Computed values

1. dicobalt boride (Co2B) (space group I4/mcm, No. 140), silicon-on-cobalt substitution (SiCo), dopant: Si, 25%: PBEsol+DMFT largest lasting magnetic moment of any d shell in the paramagnetic regime 0.239 Bohr magnetons, maximum equal-time d-shell moment 1.402 Bohr magnetons
2. IrCoSi (space group P4/nmm), Ru substituting for Ir, 1 in 8: PBEsol+DMFT largest lasting magnetic moment of any d shell in the paramagnetic regime 0.331 Bohr magnetons, maximum equal-time d-shell moment 1.497 Bohr magnetons
3. CoPt3 (space group Pm-3m), Ti substituting for Co, 11.1% Ti: PBEsol+DMFT largest lasting magnetic moment of any d shell in the paramagnetic regime 1.657 Bohr magnetons, maximum equal-time d-shell moment 1.928 Bohr magnetons
4. Sr3MnN3 (strontium manganese nitride) (space group Cmcm, No. 63): PBEsol+DMFT largest lasting magnetic moment of any d shell in the paramagnetic regime 2.046 Bohr magnetons, maximum equal-time d-shell moment 2.489 Bohr magnetons
5. Na2AuCoO4 (sodium gold cobalt oxide) (space group Amm2, No. 38): PBEsol+DMFT (remark: not the ground state) largest lasting magnetic moment of any d shell in the paramagnetic regime 1.999 Bohr magnetons, maximum equal-time d-shell moment 2.171 Bohr magnetons
6. Ni2PtF8 (nickel platinum fluoride), (001) thin film, around 8 Å in thickness, indices relative to the ordered structure's axes: PBEsol+DMFT (remark: not the ground state) largest lasting magnetic moment of any d shell in the paramagnetic regime 1.927 Bohr magnetons, maximum equal-time d-shell moment 1.948 Bohr magnetons
7. intermetallic Ta4Ru (space group I4/m, No. 87): PBEsol+DMFT largest lasting magnetic moment of any d shell in the paramagnetic regime 0.000 Bohr magnetons, maximum equal-time d-shell moment 1.510 Bohr magnetons, quasiparticle mass renormalization 1.015
8. Ca3VN3 (calcium vanadium nitride) (space group Cmcm, No. 63): PBEsol+DMFT largest lasting magnetic moment of any d shell in the paramagnetic regime 0.000 Bohr magnetons, maximum equal-time d-shell moment 1.516 Bohr magnetons
9. MnPdS2 (manganese palladium sulfide) (space group R-3m, No. 166), (11-20) surface plane, 7.8 Å thick: PBEsol+DMFT largest lasting magnetic moment of any d shell in the paramagnetic regime 3.928 Bohr magnetons, maximum equal-time d-shell moment 4.047 Bohr magnetons
10. Ag3NbSe2Te2 (space group Cmm2, No. 35), cadmium-on-silver substitution (CdAg) (site 2 of 2), substitution level 1/12: PBEsol+DMFT largest lasting magnetic moment of any d shell in the paramagnetic regime 0.434 Bohr magnetons, maximum equal-time d-shell moment 1.742 Bohr magnetons
11. NiTl2OsO6 (space group Fm-3m), neutral Tl vacancy, 40-atom cell: PBEsol+DMFT (remark: not the ground state) largest lasting magnetic moment of any d shell in the paramagnetic regime 1.855 Bohr magnetons, maximum equal-time d-shell moment 1.905 Bohr magnetons
12. MnFe3Co (space group Imm2): PBEsol+DMFT largest lasting magnetic moment of any d shell in the paramagnetic regime 0.807 Bohr magnetons, maximum equal-time d-shell moment 2.211 Bohr magnetons, quasiparticle mass renormalization 1.958